Computed values

Compound & Method & TS O···Si distance (bond cleavage) [Å] & Imaginary frequency of the transition state (magnitude, rigid slab) [cm⁻¹] & net Bader charge of the adsorbate at the transition state [e] & ZPE correction to E$_{a}$,fwd [eV] \\
\hline
O–Si bond cleavage in adsorbed SiO on Mo(110), leaving O* and Si* & rev-vdW-DF2 & 2.13 & 208 & -1.05 & -0.03 \\
dissociation step SiCl$_{3}$OH(a) → SiCl$_{3}$(a) + OH(a) on the Si-terminated (10-11) slab of hexagonal MoSi$_{2}$ & rev-vdW-DF2 & 1.90 & 39 & -0.56 & -0.01 \\